crystal	method	migration barrier [eV]
P hopping along Si¹⁺-Si¹⁺-O at a Si(110)/SiO2 interface, model C (entry 42: Si-Si 2.33 Å, Si-O-Si 140°)	DFT-HSE06	3.31
gallium diffusing via Si⁰–Si³⁺–O at the SiO2/Si(110) interface (model A, entry 34, Si–Si bond length 2.42 Å, Si–O–Si bond angle 143°)	HSE06 (CP2K, on relaxed structures, force limit: 0.08, mesh: 1, spin orbit: False)	1.77
O hopping along O-Si⁴⁺-O in amorphous SiO2, model D (around 100: Si-O-Si 133° and 128°) at +7.0% strain	r2SCAN (VASP, on a learned potential's structure)	2.67
Si²⁺–O–Si⁴⁺ migration pathway for As across bridge #32 (157° angle at O) at the model A Si(110)–SiO2 interface	HSE06 (VASP, on relaxed structures, arrangements: 3, test path: True)	1.41
elementary silicon diffusion step along the O–Si⁴⁺–O linkage in model A of the Si(001)–SiO2 boundary with -2.0% applied strain (around site 17, Si–O–Si = 142° and 165°)	r2SCAN (VASP, on a learned potential's structure)	0.45
Ge hopping along O-Si⁴⁺-O at a Si(001)/SiO2 interface, model A (around 17: Si-O-Si 142° and 165°)	HSE06 (VASP, on relaxed structures, arrangements: 3, test path: True)	0.85
S diffusion via Sn(Si¹⁺ site)→Se(O site)→Ge(Si⁴⁺ site) in Si(111)/SiO2 interface model C (across 20, ∠Si–O–Si = 135°)	HSE06 (CP2K, on relaxed structures, arrangements: 3, test path: True)	0.26
Si²⁺–O–Si⁴⁺ migration pathway for S across bridge #29 (171° angle at O) at the model A Si(001)–SiO2 interface	HSE06 (VASP, on relaxed structures, arrangements: 3, test path: True)	0.68
B hopping along Si³⁺-O-Si³⁺ at a Si(110)/SiO2 interface, model E (across 21: Si-O-Si 139°) with charge +1	HSE06 (CP2K, on relaxed structures, cutoff ry: 1200, mesh: 1, test path: True)	1.57
elementary hydrogen diffusion step along Si⁰–Si³⁺–O in structure B of the (001)-oriented Si–SiO2 interface (entry 54 with Si–Si = 2.34 Å and Si–O–Si = 153°)	PET-MAD (a learned potential)	1.20
F migration along Si²⁺–O–Si³⁺ at the Si(110)/SiO2 interface in charge state -1 (model C, across site 8, Si–O–Si angle 135°)	DFT-HSE06	1.60
C migration along the Si⁰–Si²⁺–O path at the Si(001)/SiO2 interface (model B, entry 38, Si–Si bond length 2.33 Å, Si–O–Si bond angle 147°)	DFT-HSE06	2.49
(NH)_O→Ge→(CH2)_O hop of O in -2.1%-strained a-SiO2 (Ge on Si⁴⁺ site, model B, around no. 1, θ(Si–O–Si) = 117°, 130°)	HSE06 (CP2K, on relaxed structures)	2.76
Na diffusion (q = +1) via the O–Si⁴⁺–O path around site 15 (∠Si–O–Si = 143° and 135°) in Si(001)/SiO2 interface model B at a strain of -1.5%	r2SCAN (VASP, relaxed, arrangements: 3, test path: True)	0.0500
Se migrating via a Si⁴⁺-N-Si⁴⁺ linkage, with N on the O site, in model B of amorphous SiO2 strained by -2.1% (across linkage 1, Si-O-Si 114°)	HSE06 (VASP, on a learned potential's structure)	0.55
Si migration along the Si¹⁺–Ge–O path with Ge substituting for Si¹⁺ at the Si(111)/SiO2 interface (model A, entry 16, Si–Si = 2.30 Å, ∠Si–O–Si = 135°)	r2SCAN (VASP, relaxed, arrangements: 3, force limit: 0.02, test path: True)	2.36
germanium diffusion via the Si¹⁺-O-C pathway with C on the Si²⁺ site in Si(110)/SiO2 interface model A (across path 10, ∠Si-O-Si = 139°) at a strain of +4.2%	HSE06 (CP2K, on relaxed structures)	1.63
O hop in a-SiO2 with one O vacancy (path O–V–CH2, V on the Si⁴⁺ site, CH2 on the O site, around site 58, θ(Si–O–Si) = 127°, 158°)	HSE06 (VASP, on a learned potential's structure)	0.3
carbon jump from one O-site NH to another via Si⁴⁺, around site 4 (Si-O-Si bond angles 126° and 162°) in model A of the Si(001)/SiO2 interface strained by -3.0%	HSE06 (CP2K, on relaxed structures)	2.90
Se hopping along Si⁴⁺-O-Si⁴⁺ in amorphous SiO2, model B (across 16: Si-O-Si 130°) at -2.1% strain	HSE06 (VASP, on relaxed structures, cutoff ev: 600, fock grid: Normal, force limit: 0.02)	1.00
Pb hopping along O-Ge(for Si⁴⁺)-O at a Si(001)/SiO2 interface, model A (around 8: Si-O-Si 134° and 125°)	HSE06 (VASP, on relaxed structures, arrangements: 3, force limit: 0.02)	0.22
Sb migration along Si³⁺-O-Si⁴⁺ at the Si(110)/SiO2 interface under -1.2% strain (model A, across site 19, Si-O-Si angle 143°)	r2SCAN (VASP, relaxed, cutoff ev: 600, force limit: 0.02, mesh: 3)	0.21
aluminum diffusing via Si⁰–Si³⁺–O at the SiO2/Si(110) interface (model A, entry 34, Si–Si bond length 2.42 Å, Si–O–Si bond angle 143°)	DFT-HSE06	1.77